Q: What does r2SCAN+rVV10 give for a 5-atom Nb cluster on α-cristobalite SiO2(101) with 4.9 single silanols per nm² (lowest heaped or upright form) (remark: may include a change of the surface itself)?
A: The d$_{min}$(Nb-Nb) in the cluster is 2.45 Å, the shortest distance to a surface O atom is 2.20 Å, the overall charge state of the cluster from Bader charge analysis is 1.14 e, the sum of the Hirshfeld spin moments of the cluster atoms is 0.8 μB and the cluster–support adhesion energy, E$_{adh}$ (gas-phase cluster fixed in the adsorbed geometry as reference, positive for binding) is 3.03 eV.

Q: What does BEEF-vdW on rescaled rev-vdW-DF2 geometries give for one Nb-for-Al substitution 2.3 Å deep in θ-CuAl$_{2}$(001) with Al termination (remark: the same calculation in rev-vdW-DF2 missed its lab check on pure metals)?
A: The Nb_Al defect formation energy with chemical potentials from solid Nb and solid Al is 0.39 eV and the segregation energy E$_{seg}$ with respect to the same type of site at a depth of 4.7 Å (negative if this site is favoured) is 0.22 eV.

Task: estimate the r2SCAN+rVV10 result for the reaction Si-C + HBr → Si-Br + H-C of one molecule with one Si-C bond in amorphous SiC:H with a hydrogen content of 42 at.% (simulation cell Si$_{40}$C$_{44}$H$_{60}$) (at one 1.88 Å bond picked for a low transition state, with the attacked Si bonded to 3 C and 1 Si, and the leaving C to 2 H and 2 Si at angles of 111°, 111° and 112° to the bond, in the product) (remark: the glass is a bond-switching model).
Answer: leaving-group distance d(Si–C_lg) at the attacked Si 3.47 Å, distance between the attacked Si and the Br of the molecule 2.33 Å, separation of the migrating hydrogen from the molecule-derived bromine 3.03 Å and separation between the departing carbon and the hydrogen being transferred 1.09 Å

Task: estimate the PBEsol result for adsorbed S* on the (110) facet of Mo (Im$\bar{3}$m, #229) (unreconstructed vicinal (5 4 $\bar{1}$) surface, steps along [1$\bar{1}$1], 11.5 Å terraces, one S per 8.1 Å of step, S at the step bonded to 1 terrace, 1 step-edge and 2 step-foot Mo) (remark: converged only to about 0.04 eV).
Answer: change in work function (Φ − Φ$_{clean}$) 0.03 eV

Task: estimate the r2SCAN+rVV10 result for the reaction Si-O + HBr → Si-Br + H-O of one molecule with one Si-O bond in amorphous SiOCN with 11% H (modelled as Si40O40N18C10H14) (lowest found in a search over such bonds) (remark: barely checked against measurements; the glass is a bond-switching model; probably about 0.2 eV too low, to judge by coupled cluster on molecules).
Answer: transition-state energy relative to the gas-phase molecule and pristine glass 0.29 eV

Task: estimate the HSE06 on r2SCAN geometries result for an O atom (bonded to 1 In and 3 Zn; 2.74 Å from the defect) at an O vacancy holding one H (charge -1; as H on metal; the missing O was bonded to 1 In and 3 Zn; nearest metals In at 1.7 Å, Zn at 1.9 Å, Zn at 2.0 Å, Zn at 2.2 Å and Zn at 3.1 Å) in amorphous oxide of In and Zn in the atomic ratio 1:3 (remark: such values missed their lab check; a learned potential made the glass; it may ionize in a larger cell; metals trap two of the electrons, and in HSE06 such forms are almost never as stable as charge +1).
Answer: ¹⁷O quadrupole coupling constant (C_Q) -4.21 MHz

Task: estimate the LAK on r2SCAN geometries result for rutile GeO$_{2}$ (P42/mnm) with F at 2.08% of the O positions and a dopant density of 1.5 × 10²¹ /cm³ (periodically doped with neutral impurities, r2SCAN cell parameters from before doping, excluding SOC) (remark: not checked against measurements).
Answer: E$_{F}$ − E$_{CBM}$ 1.236 eV

Q: What does r2SCAN+rVV10 give for an O$_\text{i}$ center in orthorhombic Sb$_{2}$Se$_{3}$?
A: The net atomic charge of O from Bader analysis, defect charge state +2 is -1.13 e, the net atomic charge of O from Bader analysis, defect charge state 0 is -1.11 e and the net atomic charge of O from Bader analysis, defect charge state -2 is -1.28 e.

Q: What does RPBE give for H diffusion along the coincidence interface of Rh(111) with Ta-terminated WC-type TaN(0001) (16:13 coincidence cell, rotation angle 13.9°, TaN strained by 1.5% and 1.5%) (remark: the same calculation in r2SCAN missed its lab check; an idealized interface)?
A: The sum of migration energy along [$\bar{1}$01] and any defect formation energy is 0.58 eV, the sum of migration energy along [1$\bar{2}$1] and any defect formation energy is 0.58 eV, the minimum activation energy over directions, referenced to bulk diffusion is 0.21 eV and the E$_{a}$,gb(min) − E$_{a}$,bulk + ΔE$_{seg}$ is -0.20 eV.

Task: estimate the HSE06 on r2SCAN geometries result for an O atom (bonded to 1 Ga and 2 Zn; 2.86 Å from the defect) at an O vacancy holding one H (charge +1; as H on metal; the missing O was bonded to 1 Ga and 3 Zn; nearest metals Zn at 1.7 Å, Zn at 2.1 Å, Zn at 2.2 Å, Ga at 3.0 Å and Zn at 3.4 Å) in amorphous oxide of Ga and Zn in the atomic ratio 1:5 (remark: such values missed their lab check; a learned potential made the glass; the sign means little, as η is near 1).
Answer: ¹⁷O quadrupole coupling constant (C_Q) 2.99 MHz

Task: estimate the r2SCAN result for a free-standing 1.61 nm thick (10-10) film of TaSi2 (P6222) (23 atomic layers, both faces Si-terminated and cut 0.66 Å above the next Si layer, 300 K, current along [1-210], by projection on atomic spheres).
Answer: fraction of the ballistic conductance carried by layer 13 from the top (Si) 1.0 %, fraction of the ballistic conductance carried by layer 14 from the top (Si) 0.7 %, fraction of the ballistic conductance carried by layer 15 from the top (Ta) 13.4 %, fraction of the ballistic conductance carried by layer 16 from the top (Si) 0.9 %, fraction of the ballistic conductance carried by layer 17 from the top (Si) 1.5 % and fraction of the ballistic conductance carried by layer 18 from the top (Ta) 7.2 %

Q: What does r2SCAN give for an O atom (bonded to 1 In and 2 Ga at 1.83 to 2.03 Å) in amorphous oxide of In and Ga in the atomic ratio 1:2 (sample 4, generated by quenching, no defect introduced) (remark: such values missed their lab check; a learned potential made the glass)?
A: The ¹⁷O quadrupole coupling constant (C_Q) is 5.31 MHz and the EFG asymmetry parameter η is 0.28.

Task: estimate the PBEsol on rescaled RPBE geometries result for the S–vacancy complex in Ni (Fm$\bar{3}$m, #225) (FM order, CN(S–Ni) = 12) (remark: not checked against measurements).
Answer: E$_{b}$ of interstitial S to the vacancy (no ZPE, E$_{b}$ > 0 for attraction) 3.26 eV and ZPE-corrected binding energy E$_{b}$ between interstitial S and the vacancy (RPBE ZPE, positive when binding is favourable) 3.32 eV

Q: What does r2SCAN+rVV10 give for hydroxylated MgO(111), with 13.1 bridging OH per nm², after adsorbing 1.1 HCl per nm² (0.92 nm² cell)?
A: The average Bader charge, before surface modification, on surface O atoms that receive 1 added H is -1.43 e, the mean net atomic charge (Bader) after modification, surface O with 1 added H neighbors is -1.38 e, the initial mean bond distance to back-bonded Mg neighbours, intact bonds, for surface O that takes up 1 added H is 2.016 Å and the d$_{bb}$(O–Mg), mean over intact back bonds, after modification, surface O bonded to 1 added H is 2.236 Å.

Q: What does RPBE on r2SCAN geometries give for amorphous Ru$_{50}$Ti$_{50}$ with one added Be atom (initial guess: largest voids, structure relaxed, mean across sites) (remark: the same calculation in r2SCAN missed its lab check; a learned potential made the glass; the glass settled further at some sites; single hops understate the barrier to diffusion)?
A: The lowest hopping barrier (single jump) is 0.77 eV.

Q: What does PBEsol on r2SCAN geometries give for Li migration by the interstitial mechanism in ZrB2 (P6/mmm) (remark: not checked against measurements)?
A: The in-plane migration barrier, (001) plane is 0.89 eV and the 3D migration barrier is 1.84 eV.